| compound | space group | case | theory | theoretical Eg [eV] |
|---|---|---|---|---|
| HfNbN2 | P-3m1 | same cell size and shape as HfZrN2 | r²SCAN | 0.00 |
| Pb3Hg3SeTe5 | Pmm2 | - | PBE0 | 1.42 |
| SiGe7 | I-42m | - | HSE06 | 0.83 |
| In2AlN3 | P3m1 | -1% biaxial strain in the (0001) plane | M06-HF | 7.56 |